DFT results

Compound  System  Method  Remark  Result
methylated amorphous SiO2 with 2.8 Si-CH3/nm² and 1.4 OH/nm² (model of SiOCH)  reaction C5HF6O2* + H* → Hhfac at a full inhibitor layer of hexafluoroacetylacetone (enol) (bound by Hhfac + OH* → C5HO2F6* + H2O; 0.7 per nm²), 1.45 nm² cell  HSE06-D3(BJ)//r²SCAN+rVV10  r2SCAN+rVV10 missed its lab check on layers' densities and losses; from a constrained structure, not a true saddle; one patch of a glass that a learned potential made; the products lie above the transition state; the saddle may be that of another motion; the slab may have a lower form  barrier height 3.96 eV
H-terminated Si(110) (one H per surface Si atom)  etch step (*Si)(*SiH)2SiH + CF3(g) → (*Si)(*SiH)2Si• + CHF3(g) (CF3• taking H), 1.25 nm² cell  HSE06-D3(BJ)//r²SCAN+rVV10 with a CCSD(T) cluster correction  this method missed its lab check on barriers; semilocal DFT tends to lower or remove radicals' barriers  E(TS) − E(adsorbed reactants) 0.16 eV; ΔETS vs. isolated reactants 0.03 eV; Ea,rev (from adsorbed products) 1.46 eV; ΔE_overall (maximum of later-state minus earlier-state energy, incl. desorption) 0.16 eV
amorphous Si3N4 surface with 4.3 NH2 nm⁻² and 4.3 NH nm⁻²  reaction N-H* + Ru(EtCp)(NC4H4) → N-Ru(NC4H4)* + EtCpH (Ru(EtCp)(NC4H4) = (ethylcyclopentadienyl)(pyrrolyl)ruthenium), 1.16 nm² cell  HSE06-D3(BJ)//r²SCAN+rVV10  r2SCAN+rVV10 missed its lab check on barriers; its edge-sharing tetrahedra may be unusually reactive; one patch of a glass that a learned potential made; the slab has a lower form  ETS − EIS, with the adsorbed state as initial state (IS) 2.23 eV; saddle-point energy relative to the isolated reactants 1.17 eV
amorphous WO3 with 4.1 OH per nm² (a model of tungsten's native oxide)  reaction EtOH → OEt* + H* (by O-H scission; EtOH = ethanol), 1.46 nm² cell  r²SCAN+rVV10  this method missed its lab check on barriers; one patch of a glass that a learned potential made  ETS − EIS, with the adsorbed state as initial state (IS) 1.17 eV; saddle-point energy relative to the isolated reactants 0.16 eV
bare TiN(100)  reaction AlHMe2 → C2H6Al* + H* (by C-H scission, on the surface's metal atoms; AlHMe2 = hydridodimethylaluminium), 1.16 nm² cell  RPBE//r²SCAN+rVV10  r2SCAN+rVV10 missed its lab check on barriers  ETS − EIS, with the adsorbed state as initial state (IS) 1.96 eV; saddle-point energy relative to the isolated reactants 0.79 eV
a-Al2O3 with a surface OH coverage of 7.2 per nm²  reaction OH* + FC6H4NH2 → C6H5FN* + H2O, 1.11 nm² cell  HSE06-D3(BJ)//r²SCAN+rVV10  r2SCAN+rVV10 missed its lab check on barriers; one patch of a glass that a learned potential made; the slab has a lower form  ETS − EIS, with the adsorbed state as initial state (IS) 1.57 eV; saddle-point energy relative to the isolated reactants 0.08 eV
Si0.5Ge0.5(100)-2×1 capped with one H per dimer atom  etch step (*Ge)(*Si)SiF2 + HF(g) → (*Si)SiF3 + *GeH (HF breaking the Si-Ge back bond; once the site has reacted with 1 HF), at a site where one Si atom starts bonded to F at 1.60, F at 1.60, Si at 2.35, Ge at 2.38 Å, 1.22 nm² cell  RPBE//r²SCAN+rVV10  r2SCAN+rVV10 missed its lab check on barriers; one random arrangement of the alloy  forward activation barrier starting from the adsorbed reactant 1.43 eV; ΔETS (relative to the separated reactants) 1.52 eV; Ea,rev 2.05 eV; highest overall barrier between any state and a later state on the energy profile 1.52 eV
clean W(110) surface  reaction OctSH → C8H17S* + H* (by S-H scission; OctSH = 1-octanethiol), 1.48 nm² cell  RPBE//r²SCAN+rVV10  r2SCAN+rVV10 missed its lab check on barriers; crowded by its periodic images  ETS − EIS, with the adsorbed state as initial state (IS) 0.07 eV; saddle-point energy relative to the isolated reactants -0.24 eV
Ru(0001) with 8.9 F per nm² on its terrace  etch step *RuF4 + *F → RuF5(g) (the Ru is an adatom, and takes F from the terrace), 1.01 nm² cell  rev-vdW-DF2//r²SCAN+rVV10  not checked against measurements; its electronic state is in doubt  activation energy referenced to the starting configuration of the path 0.48 eV; reverse activation barrier relative to the adsorbed products 0.58 eV
bare (010) face of alpha-phase MoO3  ligand transfer O* + CF4 → O-CF3* + F*, which hands F to a top Mo atom (originally bonded to 6 O), 1.29 nm² cell  HSE06-D3(BJ)//r²SCAN+rVV10  not checked against measurements; the slab may be too thin  forward activation barrier starting from the adsorbed reactant 3.57 eV; ΔETS (relative to the separated reactants) 3.46 eV; Ea,rev 2.75 eV; highest overall barrier between any state and a later state on the energy profile 3.57 eV
a-HfO2 with a surface OH coverage of 6.7 per nm²  reaction O-H* + WCl5 → O-WCl4* + HCl, 1.19 nm² cell  HSE06-D3(BJ)//r²SCAN+rVV10  r2SCAN+rVV10 missed its lab check on barriers; a higher saddle may lie on the way; includes a rearrangement of the surface; one patch of a glass that a learned potential made; other bonds change too; the saddle may be that of another motion  ETS − EIS, with the adsorbed state as initial state (IS) 0.79 eV
Pt(111) at a terrace loading of 3.7 F/nm²  etch step *PtF3 + *F → PtF4(g) (the Pt is an adatom, and takes F from the terrace), 1.07 nm² cell  rev-vdW-DF2//r²SCAN+rVV10  not checked against measurements; its electronic state is in doubt  barrier height 0.61 eV; reverse activation barrier relative to the adsorbed products 0.58 eV
hydroxylated m-ZrO2(-111), bridging OH coverage 4.5 nm⁻²  reaction hexyne → C6H10* (in which its C bonds to the surface's O; hexyne = 3-hexyne), 1.33 nm² cell  ωB97M-V//r²SCAN+rVV10  r2SCAN+rVV10 missed its lab check on barriers  ETS − EIS, with the adsorbed state as initial state (IS) 1.46 eV; saddle-point energy relative to the isolated reactants 0.60 eV
hydrogenated amorphous silicon, with 10% H (modelled as H12Si108)  reaction Si-H + H2O → Si-OH + H2 of one molecule with one Si-H bond, at one 1.49 Å bond picked as typical, with the attacked Si bonded to H at 1.49, H at 1.49, Si at 2.30 and Si at 2.30 Å, and the leaving H to 1 Si  PBE0-D3(BJ) on r²SCAN+rVV10 geometries  barely checked against measurements; a learned potential made the glass; probably about 0.2 eV too low, to judge by coupled cluster on molecules  energy barrier relative to the most stable pre-reaction complex at the bond 1.31 eV
clean (100) facet of MgO  etch step SOCl2(g) → Cl (on 1 Mg) + SOCl (on 2 Mg and 1 O) (SOCl2 breaking its S-Cl bond), 1.41 nm² cell  rev-vdW-DF2//r²SCAN+rVV10  not checked against measurements; a lower path may exist  E(TS) − E(adsorbed reactants) 0.70 eV; ΔETS vs. isolated reactants 0.03 eV; activation energy of the reverse reaction 1.19 eV; overall barrier height (largest energy of any state relative to any preceding state) 0.70 eV
clean Cu(111) surface  reaction benzotriazole → C6H5N3* (with its ring open), 0.88 nm² cell  r²SCAN+rVV10  this method missed its lab check on barriers  ETS − EIS, with the adsorbed state as initial state (IS) 1.10 eV; saddle-point energy relative to the isolated reactants -0.01 eV
clean Si0.25Ge0.75(001)-(2×1) strained to Si (−3.0%)  reaction SiH4(g) → SiH3* + H* (dissociative adsorption) at the two atoms of one dimer (bare Si and bare Si), 2.36 nm² cell  RPBE//r²SCAN+rVV10  r2SCAN+rVV10 missed its lab check on barriers; one random arrangement of the alloy  surface reaction barrier from the adsorbed reactant, E_act 0.36 eV; energy of the transition state above the separated reactants 0.44 eV; reverse reaction barrier 1.98 eV; energetic span δE, max(Ej − Ei) with state j after state i 0.44 eV